DFT results

- tetragonal PdSr₂H₄ (I4/mmm), constrained to the Ca₂PdH₄ lattice: PET-MAD-S 1.6 (machine-learned potential) lowest optical phonon frequency at Γ (imaginary shown as negative) 119.7 cm-1
- trigonal KCsAsH (P3m1), constrained to the CsKPH lattice: B1WC lowest optical phonon frequency at Γ (imaginary shown as negative) 56.26 cm-1